Simulation summary

crystal, symmetry, system, theory, remark, result
Rh4Ni, I4/m, "(100) surface, 8.8 Å film", r²SCAN, -, nearest-neighbor distance averaged over all atoms 2.593 Å; film thickness (nucleus to nucleus) 8.058 Å; minimum atomic pair distance r_min 2.562 Å
BrOYb, P4/nmm, "free-standing 2D crystal, 3L", HSE06+D3(BJ), doubtful, electron work function 7.58 eV
CoGe2Pt, P21/m, "substitutional Ru impurity at the Co site, substitution level 1/8", SevenNet-l3i5 (machine-learned potential), -, ΔE_sub 0.00 eV
Ca2CdBi2, Cmc21, "(100) surface, 9.5 Å film", vdW-DF2, -, calculated smallest direct gap 0.185 eV
RaGaAs, P3m1, "neutral Ga vacancy, 27-atom cell, from the pure elements", GGA-PBEsol, doubtful, E_f 0.21 eV
HfSn4Ti6, R-3m, "neutral antisite Ti on the Hf sublattice, 44-atom supercell, referenced to the pure elements", r2SCAN+SOC, doubtful: it includes the strain energy of another functional's geometry, E_f 0.43 eV
B2GaMn5, I4/mcm, -, DFT-LDA, doubtful: it includes the strain energy of another functional's geometry, formation energy -0.15 eV per atom
AlGa2Pt2, P-3m1, "(11-20) slab, 12.7-Å-thick slab", MS-PBEl, doubtful: it includes the strain energy of another functional's geometry, surface formation energy 1.28 J/m²
AsMnNb, P-62m, "(10-10) slab, 22.3-Å-thick slab", HSE, not the ground state, electronic DOS in a window of about ±0.2 eV centered on the Fermi energy 0.383 states/eV per atom; spin polarisation near the Fermi level -5.70 %; largest on-site spin moment 3.974 μB
Po2Bi2S, R-3m, -, HSE06+D3, doubtful: the gap is so narrow that the bands may be inverted, m_h* (harmonic average over directions) 0.074 mₑ
AuIn2Pd5, I4/mmm, "neutral antisite In on the Pd sublattice (next to 4 In and 8 Pd), 32-atom host supercell", vdW-DF2, doubtful, electronic DOS in a window of about ±0.4 eV centered on the Fermi energy 0.263 states/eV per atom
AgIn3IrPtY3, P3, "neutral antisite Ag on the In sublattice, 27-atom supercell, referenced to the pure elements", HSE, doubtful: it includes the strain energy of another functional's geometry, E_f 0.81 eV
rutile-type O2Ru, -, -, GAM, -, electronic DOS in a window of about ±0.4 eV centered on the Fermi energy 0.705 states/eV per atom
B2CNdRh2, I4/mmm, "(100) slab, 3.8-Å-thick slab", GGA-PBEsol, -, electron work function 3.96 eV
Mg14GaSn, Amm2, "neutral Mg interstitial, 32-atom cell, from the pure elements", r²SCAN, -, E_f 1.33 eV
Al7As6GaSb2, Pmm2, -, HSE, -, density 4.042 g/cm³; nearest-neighbor distance averaged over all atoms 2.486 Å; unit-cell parameter a 4.101 Å; lattice parameter b 8.211 Å; c-axis length 11.61 Å; average distance from As to its 4 nearest neighbors 2.486 Å